BaSm2PtO5 (P4/mbm); derived from HSE06, and from the study of doping limits (r²SCAN, against HSE06's band edges); energy difference between the n-type and p-type doping limits: 1.85 eV